First-principles data

formula  space group  system  theory  remark  electron effective mass [m_e]
VAsO5 (vanadyl arsenate)  P-1, no. 2  (001) in-plane biaxial strain of +1%  GLLB-SC  doubtful  6.60